Calculations on ordered In$_{0.5}$Ga$_{0.5}$Se in R3m, rhombohedral (biaxially strained by -1% in the (0001) plane) with r²SCAN+D3(BJ) yield a theoretical band gap E$_g$ of 1.00 eV.

Calculations on ordered AlAs$_{0.75}$Sb$_{0.25}$ in Pmm2, orthorhombic (biaxially strained by -1.6% in the (100) plane) with PBEsol0 yield a theoretical band gap E$_g$ of 2.28 eV.

Calculations on the tungsten tin sulfide WSnS$_4$ in P3m1, trigonal with r²SCAN+rVV10 yield a theoretical band gap E$_g$ of 0.00 eV.

With LDA, we obtain for Ga2SbBr in P-6m2 (on the lattice of Ga2SbCl) a theoretical band gap E$_g$ of 0.00 eV.

With PBE0, we obtain for CdZnTe2 in P-4m2 (on the lattice of HgZnTe2) a theoretical band gap E$_g$ of 2.43 eV.

Calculations on an ultrathin sheet of BiSbTe$_3$ (isotropic in-plane strain of -0.75%) with HSE06@PBE yield a theoretical band gap E$_g$ of 1.22 eV.

With revPBE, we obtain for the zirconium tantalum titanium silicide Zr$_2$TaTiSi$_4$ in Pm, monoclinic (uniaxial strain ∥ [100]: +3%) a theoretical band gap E$_g$ of 0.00 eV.

Calculations on Pt$_2$GeNi in Pmn2$_1$, orthorhombic (with the lattice vectors of Pt$_2$GeSi) with PBE yield a theoretical band gap E$_g$ of 0.00 eV.

Calculations on HfPdSi2 in Pmma (on the lattice of HfNiSi2) with PBE yield a theoretical band gap E$_g$ of 0.00 eV.

Calculations on Pd$_3$PtGe$_2$Si$_2$ in Pm, monoclinic with LAK yield a theoretical band gap E$_g$ of 0.00 eV.

Calculations on the barium mercury fluoride BaHgF$_4$ in R$\bar{3}$m, rhombohedral with GW (G0W0@PBE) yield a theoretical band gap E$_g$ of 4.33 eV.

With PW91, we obtain for the lithium tantalum niobium oxide Li$_2$TaNbO$_6$ in C2/c, monoclinic a theoretical band gap E$_g$ of 3.77 eV.